DFT results

We ran r²SCAN+rVV10 on GaInSTe [P-3m1, no. 164] (remark: doubtful: it includes the strain energy of another functional's geometry) and found that its formation energy is -0.5 eV per atom. When Se8TiZr3 [R-3m, no. 166] is calculated with rev-vdW-DF2 (remark: doubtful: it includes the strain energy of another functional's geometry), the formation energy is -1.3 eV per atom.